When vacancy-ordered double perovskite Cs₂PtI₆ (+1.5% biaxial strain in the (111) plane) is calculated with r²SCAN, the strain energy per atom is 1.151 meV/atom and the ⟨σ_∥⟩ (tension positive) is 0.297 GPa.

When Ca₂IrO₄ in Cmce, No. 64 (at 8 GPa) is calculated with r²SCAN, the length of lattice vector a is 12.30 Å, the lattice constant b is 5.258 Å, the length of lattice vector c is 5.266 Å, the theoretical density is 6.559 g cm⁻³, the average nearest-neighbour interatomic distance is 2.054 Å and the average Ir-site bond length (6 nearest neighbors) is 1.977 Å.

We ran r²SCAN on Y₂ZnSi in P4/mmm, No. 123 and found that its Fermi velocity averaged over the Fermi surface is 4.019 10⁵ m/s.

When WRhPtPd in P4mm, No. 99 is calculated with r²SCAN, the average DOS within approximately ±0.4 eV of the Fermi level is 0.755 states/eV per atom.